Computed values

## underdense amorphous InGaZnO4 of density 5.53 g/cm³, O atom (neighbours Ga at 1.82 Å (which has 4 O), Zn at 1.95 Å (4 O), Ga at 1.96 Å (3 O); 3.04 Å from the defect) at an O vacancy (charge 0; the missing O was bonded to 1 In and 2 Ga; nearest metals Ga at 1.5 Å, In at 1.7 Å, Ga at 2.5 Å, Zn at 3.3 Å and In at 3.4 Å), broadening = 1 eV, energy calibrated to expt. ZnO peak
r2SCAN with half a core hole results
remark: not checked against measurements; a learned potential made the glass
O K-edge XANES peak height (absolute cross section, peak 1 of 3): 1.21 Mb
X-ray absorption cross-section σ at the 2nd of 3 O K-edge peaks: 0.66 Mb
O K-edge XANES intensity at the top of peak 3 of 3 (as a cross section): 0.59 Mb

## In-Ga-Zn oxide (amorphous, 3:2:1 metal atomic ratio), O atom (neighbours Ga at 1.83 Å (which has 4 O), In at 2.10 Å (6 O), In at 2.20 Å (6 O)), non-defective cell, melt-quench realization 2, spectrum broadened by 1 eV, photon energies calibrated using the experimental ZnO peak
r2SCAN with half a core hole results
remark: not checked against measurements; a learned potential made the glass
O K-edge XANES peak height (absolute cross section, peak 1 of 3): 0.98 Mb
X-ray absorption cross-section σ at the 2nd of 3 O K-edge peaks: 1.38 Mb
O K-edge XANES intensity at the top of peak 3 of 3 (as a cross section): 0.76 Mb